Calculated properties

With r²SCAN+rVV10 with HSE06 band edges, we obtain for a hexagonal NdGa$_2$(10-12) contact on cubic InAs(100) (remark: this method failed a lab check: a barrier's change between two metals on one substrate; 4f levels left out) an E$_c$ − E$_F$ at the interface of -0.360 eV and an E$_F$ − E$_v$ at the interface of 0.651 eV.
Calculations on TiGe2 on ZnS(001) with DFT-r2SCAN yield an areal energy density of the interface of 0.597 J/m^2.
With r²SCAN+rVV10, we obtain for rhombohedral NaYS$_2$(0001) grown on orthorhombic Pb$_3$O$_4$(110) an ideal work of separation (W$_{sep}$) of 0.677 J/m^2, a smallest cross-interface atomic separation of 2.20 Å and an interface dipole of -1.52 eV.
With HSE06+SOC, we obtain for Al0.4375Ga0.5625Sb/In0.3125Al0.6875Sb on In0.3125Ga0.6875Sb(110) a conduction band discontinuity ΔE$_c$ (positive if higher in In$_{0.3125}$Al$_{0.6875}$Sb) of 0.347 eV, a valence band discontinuity ΔE$_v$ (positive if higher in Al$_{0.4375}$Ga$_{0.5625}$Sb) of 0.114 eV, a calculated E$_g$(Al$_{0.4375}$Ga$_{0.5625}$Sb) of 0.840 eV and a calculated E$_g$(In$_{0.3125}$Al$_{0.6875}$Sb) of 1.30 eV.